Calculated properties

crystal  space group  functional  remark  result
RuO2(110)/cubic CuI(110)  -  r²SCAN+rVV10  this method failed a lab check: work of separation  work of interfacial separation 0.540 J m⁻²
KCl(100) deposited on TlCl(100), coincidence cell 2  -  r²SCAN+rVV10 with HSE06 band edges  -  hole barrier from KCl into TlCl -2.13 eV; electron barrier from TlCl into KCl 2.20 eV
KCl(110) deposited on ZnSnSb2(110), coincidence cell 2  -  r²SCAN+rVV10 with HSE06 band edges  -  hole barrier from KCl into ZnSnSb2 -4.26 eV; electron barrier from ZnSnSb2 into KCl 1.97 eV
VN(100)/BaZrO3(100)  -  r²SCAN+rVV10  this method failed a lab check: work of separation  work of interfacial separation 2.54 J m⁻²
BaSnO3(100)/PbS(100)  -  r²SCAN+rVV10  -  work of interfacial separation 1.74 J m⁻²; d_min (film–substrate) 2.51 angstrom; interface dipole 0.0712 eV
monoclinic Al2O3(100) deposited on tetragonal GeO2(100)  -  r²SCAN+rVV10 with HSE06 band edges  -  hole barrier from Al2O3 into GeO2 0.597 eV; electron barrier from GeO2 into Al2O3 3.49 eV
BeO(11-20)/RbSmO2(10-14), coincidence cell 2  -  r²SCAN+rVV10  -  work of interfacial separation 0.936 J m⁻²; d_min (film–substrate) 1.54 angstrom; interface dipole 1.95 eV
Mo2C(010)/GaF3(01-12)  -  r²SCAN+rVV10  this method failed a lab check: work of separation  work of interfacial separation 1.66 J m⁻²
Ir(001) on MgAl2O4(001) (spinel structure)  -  r²SCAN+rVV10 with HSE06 band edges  -  n-type barrier height 3.99 eV
MgBr2(0001)/hexagonal Si3N4(0001)  -  r²SCAN+rVV10  -  work of interfacial separation 0.264 J m⁻²; d_min (film–substrate) 3.22 angstrom; interface dipole -0.672 eV
Cu3Sn(100)/cubic ZnS(110)  -  r²SCAN+rVV10  -  d_min (film–substrate) 2.34 angstrom; interface dipole -0.0530 eV
In3Zr4SnTe4  P-4m2  r²SCAN  -  density 7.61 g/cm^3; decomposition energy ΔEd (compound minus competing phases) 27 meV per atom; crystal binding energy relative to isolated atoms 4.25 eV/atom; DOS at the Fermi level 0.34 per eV per atom
Fm-3m Co2FeAl(110) on Fd-3m MgAl2O4(110)  -  r²SCAN+rVV10  this method failed a lab check: work of separation  work of interfacial separation 1.34 J m⁻²
Fm-3m Pt(100) on P-3m1 Sm2O2S(01-11)  -  r²SCAN+rVV10 with HSE06 band edges  this method failed a lab check: a barrier's change between two metals on one substrate; 4f levels left out  n-type barrier height 2.00 eV; p-type barrier height 1.93 eV
Y2O2(O2)  P-3m1  r²SCAN  -  density 4.91 g/cm^3; crystal binding energy relative to isolated atoms 6.37 eV/atom
Ge/Si0.875Sn0.125 heterojunction, strained to Si (001)  -  HSE06 with spin–orbit coupling  -  electron barrier from Ge into Si0.875Sn0.125 -0.422 eV; hole barrier from Ge into Si0.875Sn0.125 0.567 eV; computed band gap Eg of Ge 0.455 eV; computed band gap Eg of Si0.875Sn0.125 0.600 eV
monolayer PtTe2 on Ca2N  -  r²SCAN+rVV10 with HSE06 band edges  this method failed a lab check: a barrier's change between two contacts, against spectra  n-type barrier height 0.629 eV; p-type barrier height 0.0219 eV
Fe(100)/SiC2N4(100)  -  r²SCAN+rVV10  -  d_min (film–substrate) 1.89 angstrom; interface dipole -2.56 eV
P4/nmm BiOI(001) on Pmn21 Te2SO7(010)  -  r²SCAN+rVV10 with HSE06 band edges  -  hole barrier from BiOI into Te2SO7 2.32 eV; electron barrier from Te2SO7 into BiOI -0.495 eV
Mo2C(101)/V2O5(001) interface  -  r²SCAN+rVV10 with HSE06 band edges  this method failed a lab check: a barrier's change between two metals on one substrate  n-type barrier height 0.296 eV; p-type barrier height 2.54 eV
KBr(110)/InSb(110), coincidence cell 2  -  r²SCAN+rVV10  -  work of interfacial separation 0.467 J m⁻²; d_min (film–substrate) 2.92 angstrom; interface dipole -1.45 eV
Pm-3n Nb3Pt(100) on Fm-3m CaO(100)  -  r²SCAN+rVV10 with HSE06 band edges  this method failed a lab check: a barrier's change between two metals on one substrate  n-type barrier height 1.47 eV; p-type barrier height 3.84 eV
Cu3VSe4(100) deposited on BeSe(100)  -  r²SCAN+rVV10 with HSE06 band edges  -  hole barrier from Cu3VSe4 into BeSe -0.287 eV; electron barrier from BeSe into Cu3VSe4 -1.93 eV
Cd2GeON2  Cc  r²SCAN  -  density 6.67 g/cm^3; decomposition energy ΔEd (compound minus competing phases) 53 meV per atom; crystal binding energy relative to isolated atoms 3.53 eV/atom